the reaction Ru(CH2CHCHCH2)(PhEt)* + O* → Ru(CH2CHCHCH2)* + cyclo[C(CH2CH3)(O)CHCHCHCHCH]* on Ru(0001) precovered with 7.5 O per nm², 1.59 nm² cell, PhEt: ethylbenzene; harmonic transition-state theory on optB88-vdW//rev-vdW-DF2 (remark: the same calculation in rev-vdW-DF2 missed its lab check on clean surfaces' barriers; an adsorbate's ring lies on the surface, and has nearly left its metal; an adsorbed state may be short-lived; the barrier may be far too high, as the path may not begin at the reactant's lowest pose; the barrier may be too low, as DFT didn't follow the whole path; DFT didn't follow the whole path; may be too fast, as any rise to the separated fragments isn't counted); log10 of the forward rate constant in s⁻¹ (200 °C, per site at unit coverages) -3.8; log10 of the forward rate constant in s⁻¹ (300 °C, per site at unit coverages) -0.9; log10 of the forward rate constant in s⁻¹ (400 °C, per site at unit coverages) 1.1
MoOCl4(a) → MoCl4(a) + O(a) on the Mo(321) surface with a preadsorbed silicon density of 5.4 atoms/nm², 1.11 nm² surface supercell; harmonic transition-state theory on r2SCAN+rVV10//rev-vdW-DF2 (remark: the same calculation in rev-vdW-DF2 missed its lab check on clean surfaces' barriers; it may split as it lands; the barrier may be too high, as the path starts above the reactants' lowest state; may be too fast, as any rise to the separated fragments isn't counted; further bonds break past the saddle); log10 of the forward rate constant in s⁻¹ (200 °C) 7.5; log10 of the forward rate constant in s⁻¹ (300 °C) 8.5; log10 of the forward rate constant in s⁻¹ (400 °C) 9.2